First-principles data

When orthorhombic Cd4HgSeTe4 in Imm2, No. 44 is calculated with r2SCAN, the calculated lowest direct bandgap is 0.624 eV.
We ran MGGAC on Mg2Cd3Zn3O8 in Pm and found that its calculated max. energy gap near E_F is 1.120 eV and its calculated ε(lowest unoccupied) − ε(highest occupied) is 1.120 eV.
We ran rMS-RPBEl on a neutral Co-site vacancy in trigonal CoAl3 in P-3m1, No. 164 (simulation box of 36 atoms) and found that its mean density of states in a window of roughly ±0.4 eV centred on E_F is 0.501 states/eV per atom, its spin polarization P close to the Fermi level is -16.75 %, its net magnetic moment of the simulation cell (spin only) is 5.459 μ_B and its largest local spin magnetic moment μ_spin is 0.848 μ_B.
When the (110) surface of Mn2Ag2AlS6 in C2/m (9.7 Å film) is calculated with HSEsol (remark: doubtful: it includes the strain energy of another functional's geometry), the γ_surf is 0.51 J/m^2.
When tetragonal SrAgBi(001) in P4/nmm, No. 129 (t_film = 15.0 Å) is calculated with PBEsol, the γ_surf is 0.34 J/m^2.
When a neutral Al-site vacancy in orthorhombic Ga2AlN2P in Imm2, No. 44 (simulation box of 30 atoms) is calculated with PBEsol, the net magnetic moment of the simulation cell (spin only) is 1 μ_B and the largest local spin magnetic moment μ_spin is 0.264 μ_B.
We ran HSE06 on trigonal Mo2V2S3Te5 in P3m1, No. 156 and found that its largest local spin magnetic moment μ_spin is 1.659 μ_B.
When a P-on-Sb substitution (6-fold site) in a sheet of Bi2Sb2S3Se3 (1 of 12 replaced) is calculated with r2SCAN (remark: doubtful), the electron affinity is 4.39 eV.
We ran r2SCAN on PdRuF6 in R-3 and found that its volume per atom is 13.0 Å3/atom.
When orthorhombic MgZrRh(001) in Pnma, No. 62 (t_film = 8.2 Å) is calculated with r2SCAN, the mean density of states in a window of roughly ±0.2 eV centred on E_F is 0.734 states/eV per atom.
When CsLiCdO2 in C2/m is calculated with r2SCAN, the volume per atom is 17.4 Å3/atom.
When hexagonal Ca3STe2 in P63/mmc, No. 194 is calculated with PET-OMat-S (machine-learned potential), the volume per atom is 29.7 Å3/atom.
We ran r2SCAN on monoclinic Hg3Zn2Se2Te3(010) in Cm, No. 8 (t_film = 8.7 Å) and found that its electron affinity is 4.11 eV.
When Ti2Au3 in P4/nmm is calculated with PBEsol, the elastic stiffness c13 is 132.5 GPa, the elastic stiffness c33 is 273.0 GPa, the elastic stiffness c44 is 87.47 GPa, the largest local spin magnetic moment μ_spin is 0.235 μ_B and the polycrystalline Poisson's ratio ν (Hill average) is 0.347.
When L12 NbRu3(311) (t_film = 3.5 Å) is calculated with LDA, the calculated bandgap energy is 0.00 eV. When bulk NbRu3 (phase not stated) is measured, the band gap is 0 eV (a metal, no gap).
When orthorhombic CoPd5(100) in Cmmm, No. 65 (t_film = 3.8 Å) is calculated with HSE03, the calculated bandgap energy is 0.00 eV.
We ran HSE06 on monoclinic AgCu4(001) in C2/m, No. 12 (t_film = 4.1 Å) and found that its calculated bandgap energy is 0.00 eV.
When a (010)-oriented film of Ir2Pt (thickness t ≈ 12 Å) is calculated with r2SCAN, the vacuum work function is 5.71 eV.
When orthorhombic SrNiF4 in Cmc21, No. 36 is calculated with PBEsol (remark: not the ground state), the largest local spin magnetic moment μ_spin is 1.679 μ_B.
When monoclinic La4NiPd3Zn2 in Cm, No. 8 is calculated with MACE-MPA-0 (machine-learned potential), the volume per atom is 22.7 Å3/atom.
We ran PBEsol on the (10-10) surface of Cd6SSe5 in P31m (19.2 Å film) and found that its electron affinity is 4.66 eV.
When tetragonal Cs3MnI5 in I4/mcm, No. 140 is calculated with AM05, the calculated max. energy gap near E_F is 2.196 eV and the calculated ε(lowest unoccupied) − ε(highest occupied) is 2.196 eV.
When monoclinic Ag2SnTe3 in Cc, No. 9 is calculated with HSE06, the calculated max. energy gap near E_F is 0.462 eV and the calculated ε(lowest unoccupied) − ε(highest occupied) is 0.451 eV. In experiments on Ag2SnTe3 (phase not stated), the band gap is 0.08 eV (thermal gap, transport).
We ran r2SCAN on cubic ScIrBi(110) in F-43m, No. 216 (t_film = 6.8 Å) and found that its vacuum work function is 3.95 eV.
We ran HSE06 on Co substituting for Te in γ-TeO2 in P212121 (1 in 8) and found that its lattice parameter along the a axis is 4.584 Å, its b lattice parameter is 5.042 Å, its c is 8.813 Å, its ⟨d_NN⟩ (dopant site, 4-fold coordination) is 1.789 Å and its atomic volume change ΔΩ/Ω_0 is 4.216 %.
We ran SOGGA on trigonal Y3Zn2Ga in P-3m1, No. 164 and found that its mean density of states in a window of roughly ±0.2 eV centred on E_F is 0.886 states/eV per atom.
We ran PBEsol on the (110) surface of Cu2CdSiS2Te2 in Fmm2 (11.5 Å film) and found that its calculated bandgap energy is 1.08 eV.
We ran PBEsol+DMFT on a neutral C-site vacancy in rhombohedral Ti3Cr2C2N3 in R-3m, No. 166 (simulation box of 40 atoms) and found that its long-time d-shell moment in the paramagnet (maximum over sites) is 2.025 μ_B and its largest instantaneous d-shell magnetic moment is 2.596 μ_B.
We ran PBEsol on orthorhombic ZrTiPt2Si2 in Pmc21, No. 26 and found that its heat of formation is -1.15 eV/atom.
When a neutral Cu-site vacancy in tetragonal Ir4CuGa3 in I4/mmm, No. 139 (32-atom supercell, referenced to the pure elements) is calculated with HSE06 (remark: doubtful: it includes the strain energy of another functional's geometry), the formation enthalpy is 1.10 eV.
When hexagonal MoFeGa in P-62m, No. 189 is calculated with PBEsol+DMFT, the long-time d-shell moment in the paramagnet (maximum over sites) is 0.227 μ_B and the largest instantaneous d-shell magnetic moment is 1.817 μ_B.
When S substituting for N (site 1 of 3) in ZrNb2N3 in P-6m2 (1 in 24) is calculated with PBEsol, the substitution energy is 2.96 eV.